(0001)-oriented β-Si3N4 covered by NH2 and NH species at respective areal densities of 6.0 and 6.0 per nm², etch step (*N)2(*NH)Hf(NH2) + HF(g) + H2O(g) → (*N)2(*NH)HfF + H2O(g) + NH3(g) (HF replacing NH2, with H2O as the proton's relay; Hf in place of the reacting Si atom; the site also has a dative bond to *NH), 1.50 nm² cell / r2SCAN+rVV10 (remark: a proton is already shared or passed in the adsorbed state) / zero-point correction to the co-adsorption energy of both molecules before reaction: 0.25 eV
(01-12) facet of InF3, ligand transfer F* + NbCl5 → Cl* + NbFCl4, which hands Cl to a top In atom (originally bonded to 6 F), 1.17 nm² cell / r2SCAN+rVV10 (remark: not checked against measurements) / adsorption energy before reaction (negative if bound): -1.63 eV / reaction energy (from the separated reactants to the separated products): -0.56 eV
bond-breaking step CH3OH* → CH3O* + hydrogen adatom on molybdenum (321) with a preadsorbed N(CH3)2 density of 3.6 nm⁻², 1.11 nm² cell / rev-vdW-DF2 (remark: this method missed its lab check on clean surfaces' barriers) / activation barrier from the adsorbed reactant: 0.20 eV / reverse activation barrier from the separately adsorbed products: 2.03 eV / energy of the transition state less that on the clean surface, both relative to the gas: 0.58 eV
decomposition of SiH3CH3* into SiH2CH3* and H* over Si-terminated C54 TiSi2(111) with CH3 preadsorbed at 10.3 × 10¹⁴ cm⁻², 1.36 nm² cell / optB88-vdW//rev-vdW-DF2 (remark: the same calculation in rev-vdW-DF2 missed its lab check on clean surfaces' barriers; the layer has a lower arrangement that the search missed; the barrier may be too high, as the path starts above the reactants' lowest state; the surface itself rearranges; counts from the reactant's rearranged layer; may include a further rebuilding of the surface; it binds differently on the clean surface; the clean surface's value is doubtful) / energy of the transition state less that on the clean surface, both relative to the gas: 2.42 eV
orthorhombic perovskite RbNbO3 / HSE06 on r2SCAN+rVV10 geometries (remark: the perovskite cell is probably only metastable; one mode may be slightly unstable) / calculated band gap: 3.6 eV
α-quartz SiO2(10-10) with 7.6 vicinal silanols per nm², after replacing 2.3 OH per nm² by F, reaction OH(surface) + HF(g) → F(surface) + H2O(g), 1.31 nm² cell / RPBE//r2SCAN+rVV10 (remark: not checked against measurements) / mean reaction energy (from zero up to this coverage): -0.26 eV / mean reaction energy (from 0.8 per nm² up to this coverage): -0.27 eV
a single Zr adatom at a close-packed step of Ag(100) / transition-state theory on PBEsol with r2SCAN+rVV10's prefactor (remark: the same calculation in r2SCAN+rVV10 missed its lab check on barriers; the adatom is metastable, as it's lower once it enters or rearranges the surface; functionals disagree on its spin) / rate per path of descending the step by a hop (25 °C): 1.9e-10 s⁻¹ / rate per path of descending the step by a hop (100 °C): 5.9e-06 s⁻¹ / rate per path of descending the step by a hop (250 °C): 0.77 s⁻¹ / rate per path of descending the step by a hop (400 °C): 530 s⁻¹
gaseous V(NtBu)F3, name: (tert-butylimido)trifluorovanadium / binary-encounter-Bethe (BEB) theory on Hartree-Fock orbitals with an ωB97M-V threshold (remark: not checked against measurements; its ionization threshold is unsure) / total electron-impact ionization cross section at 100 eV: 16.6 Å² / total electron-impact ionization cross section at 200 eV: 14.3 Å² / total electron-impact ionization cross section at 500 eV: 8.98 Å² / total electron-impact ionization cross section at 1000 eV: 5.60 Å²
amorphous InGaZnO_x (In/Ga/Zn molar ratio 5/1/6), In atom (bonded to 5 O; to 6 O without the defect; 2.56 Å from the defect) at an O vacancy (charge 0; the missing O was bonded to 3 In; nearest metals In at 1.5 Å, In at 2.2 Å, In at 2.6 Å, In at 3.5 Å and Zn at 3.5 Å) / r2SCAN meta-GGA (remark: not checked against measurements; a learned potential made the glass; includes a lasting rearrangement of the glass; with the core hole its sign may differ) / initial-state In 1s binding-energy shift (relative to its element's mean in the defect-free film): 0.15 eV / initial-state In 1s binding-energy shift (relative to the same atom without the defect): 0.53 eV
HfZrO4 (space group Pc), Al on Hf's site next to interstitial H, polar orthorhombic phase, Hf and Zr in alternate (001) planes, charge -1, spin 1/2, about C1 symmetry, nucleus: Hf with 7 O at 2.06 to 2.34 Å, 3.28 Å from the atom with the most spin / r2SCAN on HSE06 geometries (remark: hardly checked against measurements for such a metal; this charge is never the stable one; the isotropic part lacks core polarization) / isotropic ¹⁷⁷Hf hyperfine coupling a: -16.7 MHz / axial ¹⁷⁷Hf hyperfine coupling b (A∥ = a + 2b): 1.58 MHz
the reactant complex of the gas-phase abstraction Ir(cod)Cp + OH → Ir(cyclo[CH2CH2CHCHCH2CHCHCH])Cp + H2O, doublet; cod: 1,5-cyclooctadiene / ωB97M-V//ωB97X-D3(BJ) (remark: not checked against measurements) / enthalpy at 298 K relative to the separated reactants: -54.4 kJ/mol
amorphous HfO2 bearing 6.7 OH groups per square nanometer, C atom (in C7H12HfNO; bonded to H, 2 C and Hf; one of 5 alike) of the adsorbed product of the step O-Hf(C5H5)(NMe2)2* + H2O → O-Hf(C5H5)(NMe2)(OH)* + HNMe2 (earlier: HfCp(NMe2)3 binds at O-H and loses NMe2 as HNMe2), coverage 0.84 per nm² / HSE06 ΔSCF on r2SCAN+rVV10 geometries (remark: not checked against measurements; one small patch, and a learned potential made the glass; the product may have lower forms) / core-level C 1s binding-energy shift (relative to C bonded to H, 2 C and Hf in gaseous HfCp(NMe2)3): -0.63 eV
Si, V_Si–Bi_Si pair, charge 0, spin 1/2, about Cs symmetry, nucleus: Si with 3 Si at 2.34 to 2.35 Å and 1 Bi at 2.71 Å, 4.52 Å from the atom with the most spin, mean of 2 alike / r2SCAN on HSE06 geometries (remark: the ground state is unsure; may be spin-contaminated; the isotropic part lacks core polarization) / isotropic ²⁹Si hyperfine coupling a: -50.9 MHz / axial ²⁹Si hyperfine coupling b (A∥ = a + 2b): -11.2 MHz
P vacancy with added H near the interface of Al2O3 on In-terminated InP(001), 2.0 Å into the InP from interface 1, the upper cation-terminated (001) face of InP against Al2O3 / HSE06 hybrid DFT (remark: one site in one model; includes a wider rearrangement of the stack; its depth differs with its charge; not checked against measurements) / binding energy (positive if bound) relative to a free H atom (charge -1 before and after): 2.30 eV
aluminum nitride (AlN), N_i–Sc_Al pair, charge 0, spin 1/2, about Cs symmetry, nucleus: Sc with 6 N at 2.03 to 2.78 Å, part of the defect, 2.08 Å from the atom with the most spin / HSE06 hybrid DFT / net spin on the atom (in its Voronoi cell): -0.011 electrons / net s spin on the atom (in its PAW sphere): -0.001 electrons / net p spin on the atom (in its PAW sphere): -0.002 electrons / net d spin on the atom (in its PAW sphere): -0.012 electrons
Ge–H bond of the SiGe model cluster Ge(SiH3)3–H oxidized by aqueous H2O2 in the presence of HCl, 3 further explicit waters, etchant at 1 mol/L, its parts already together, one-step oxidation / B3LYP-D4/C-PCM (remark: this method missed its lab check; ωB97M-V's barriers for Ge and SiGe are far above those from measured etch rates) / Gibbs energy rise at 25 °C (between the two points that set ωB97M-V's barrier): 101.5 kJ/mol
the reaction Ta((CH3)3CN)(N(CH3)2)2N* + H* → Ta((CH3)3CN)(N(CH3)2)N* + HN(CH3)2* on N-terminated ε-TaN(10-11) / optB88-vdW//rev-vdW-DF2 (remark: this method puts whole depositions too far uphill) / reaction energy (each species adsorbed separately): 0.07 eV
bare Ir(111) surface, band of the skeletal bend at CH bonded to two C and Ru (mixed with the bend of CH bonded to two C and Ir; skeletal bend at Ru bonded to five C and three Ir; the higher in wavenumber of 2 such; 2 modes per cell) at the reacting site after the step RuCp2 → Ru(C5H5)* + C5H5*, 1.0 nm² cell / GGA-PBEsol (remark: not checked against measurements; the product may have lower forms) / infrared intensity (per cell, field normal to the surface): 6.6 km/mol
SiO2 on the polar planes of GaN, Ga dangling bond (backed by three N) with added OH (charge 0; 0.4 Å into the amorphous SiO2 from the interface at the Ga face (0001) of GaN; nearest its centre are O at 0.6 Å, H at 1.1 Å and Ga at 1.5 Å) in a stack / PBEsol on HSE06 geometries (remark: atoms' shifts narrowly missed their lab check; one small model of the interface) / initial-state O 1s binding-energy shift caused by the defect (one atom 3.0 Å from the defect's centre, the lower in value of 2 sorts there): 0.01 eV / initial-state O 1s binding-energy shift caused by the defect (one atom 3.0 Å from the defect's centre, the higher in value of 2 sorts there): 0.35 eV / initial-state Ga 2p binding-energy shift caused by the defect (one atom 3.1 Å from the defect's centre): -0.56 eV / initial-state N 1s binding-energy shift caused by the defect (one atom 3.2 Å from the defect's centre, the lower in value of 2 sorts there): -0.26 eV / initial-state N 1s binding-energy shift caused by the defect (one atom 3.2 Å from the defect's centre, the higher in value of 2 sorts there): 0.52 eV / initial-state Si 2p binding-energy shift caused by the defect (one atom 3.4 Å from the defect's centre): 0.11 eV
C (space group Fd-3m), Ge on C's site next to interstitial C, charge -1, Cs symmetry, local vibrational mode: the 4th highest of 5 found about its light atoms, mostly of atoms other than the defect's C / r2SCAN meta-GGA (remark: the defect has a further local mode, which wasn't calculated) / isotope shift of the harmonic wavenumber (¹³C in place of ¹²C at a C 1.32 Å from the defect's C): -24.2 cm-1
diffusion of the pair of substitutional S and a vacancy on Ni sites in bulk NiAl / rev-vdW-DF2 (remark: the same calculation in r2SCAN missed its lab check) / migration barrier: 2.52 eV
Si3H8* on CoSi2(111) (Si-terminated) with 5.4 Co per nm² pre-adsorbed, 1.12 nm² cell / r2SCAN+rVV10//rev-vdW-DF2 (remark: the same calculation in rev-vdW-DF2 missed its lab check on clean surfaces; may include the slab's own magnetism; a pose with a barely broken bond is lower; an adsorbed state may be short-lived; it may split as it lands) / adsorption energy (negative if bound): -3.16 eV
amorphous In-Ga-Zn oxide (In:Ga:Zn = 1:3:2), O atom (neighbours Ga at 1.84 Å (which has 4 O), Zn at 1.90 Å (4 O), Zn at 1.91 Å (4 O); 3.25 Å from the defect) at an O vacancy (charge 0; the missing O was bonded to 2 In and 1 Ga; nearest metals In at 1.3 Å, In at 1.8 Å, Ga at 2.9 Å, Zn at 3.3 Å and Zn at 3.5 Å) / LAK ΔSCF on r2SCAN geometries (remark: not checked against measurements; a learned potential made the glass) / core-level O 1s binding-energy shift (relative to its element's mean in the defect-free film): -0.12 eV
anatase TiO2 with 3 P for Ti and 1 Li for Ti in 16 formula units, lowest arrangement found, stress-free / GGA-PBEsol (remark: the same calculation in r2SCAN+rVV10 missed its lab check; the rutile cell can't hold a distortion that may lower it; these methods wrongly put other TiO2 phases below rutile) / energy relative to the rutile phase: -28.6 meV per formula unit
AlN in the P63mc structure containing 6.7×10²⁰ tin impurities per cubic centimeter on 1.39% of the aluminum lattice positions, periodic array of neutral dopants, at the undoped r2SCAN lattice, no spin-orbit coupling / TASK on r2SCAN geometries (remark: not checked against measurements) / calculated mean energy of the majority-spin impurity band in the gap (above the valence band edge): 3.99 eV / calculated bottom of the majority-spin impurity band in the gap (above the valence band edge): 3.93 eV / calculated top of the majority-spin impurity band in the gap (above the valence band edge): 4.02 eV / filling of the majority-spin impurity band in the gap: 100 % / share on Sn of the majority-spin impurity band in the gap: 31 % / share on Sn's neighbors of the majority-spin impurity band in the gap: 55 %
gas-phase dissociative ionization e⁻ + Zr(OMe)4(OMe2) → Zr(OMe)3(OMe2) + OCH3⁺ (rearranged) + 2 e⁻ / B2GP-PLYP-D3(BJ)//ωB97X-D3(BJ) (remark: not checked against measurements) / thermochemical threshold energy at 0 K: 12.10 eV
bare TiN(100), ordered monolayer of the alkyne C12H5F17 (R-C≡CH → RCC* + ½ H2, R = 1H,1H,2H,2H-perfluorodecyl), 3.74 molecules per nm², 2 per cell / rev-vdW-DF2 / number of gauche bonds in the tails: 0 per cell / mean number of bonds to the surface: 2 per molecule / mean bond length from the molecule's C to the surface's Ti: 2.33 Å
hydroxylated anatase TiO2(001) surface (4.7 terminal OH/nm²), C atom (bonded to 3 H and N; 2.0 Å above the adsorbate-free surface's top heavy atom; one of 2 alike) of intact adsorbed HfCp(NMe2)3, coverage 0.78 per nm² / HSE06 ΔSCF on r2SCAN+rVV10 geometries (remark: not checked against measurements; the real surface's full reconstruction is left out; at best metastable, as a reacted form is lower) / core-level C 1s binding-energy shift (relative to C bonded to 3 H and N in gaseous HfCp(NMe2)3): -0.45 eV
hydroxylated α-Al2O3(0001) termination with 15.3 μ-OH/nm², surface O atom (bonded to H and 2 Al, and to Zr of the adsorbate; donating an H bond to O; 0.1 Å above the adsorbate-free surface's top heavy atom) beside the adsorbed product of the step O-H* + Zr(NEtMe)4 → O-Zr(NEtMe)3* + HNEtMe, coverage 0.73 per nm² / HSE06 ΔSCF on r2SCAN+rVV10 geometries (remark: its lab check passed, but had no case like this; the product may have lower forms) / core-level O 1s binding energy (from the vacuum level of the adsorbate-free surface, calibrated to one measured line): 535.86 eV / core-level O 1s binding-energy shift (relative to the substrate's own line): 1.70 eV
amorphous In-Zn-O with In:Zn = 5:1, O atom (bonded to 4 In; 2.96 Å from the defect) at an O vacancy (charge 0; the missing O was bonded to 3 In and 1 Zn; nearest metals In at 2.0 Å, In at 2.2 Å, In at 2.5 Å, Zn at 3.3 Å and In at 3.5 Å) / LAK on r2SCAN geometries (remark: such values missed their lab check; a learned potential made the glass; it may ionize in a larger cell) / quadrupole coupling C_Q of ¹⁷O: -2.46 MHz
first transition state in the aqueous cleavage of the Zr-N bond of ZrF3-NHZr(OH)3 (a cluster model of the oxidised surface of a nitride of Zr) by H2O2 (keeping its O-O bond), 3 further explicit waters, etchant at 1 mol/L, a path on which the metal first binds the new group; at this point: Zr-O forms / B3LYP-D4/C-PCM / magnitude of the imaginary frequency: 116 cm-1 / angle between the forming bond and the bond to the leaving group: 70 degrees
one fluorine atom introduced into the amorphous TaC structure, mean over cells, without zero-point energy / RPBE on rescaled r2SCAN geometries (remark: not checked against measurements; the glass itself settled at a site, which makes this unsure; a most stable site has a host atom moved to another place, and a lower one may have been missed; a site's energy may be too low, if the glass itself settled; a learned potential made the glass) / solution energy at the most stable site (per atom, from F2 gas): -3.39 eV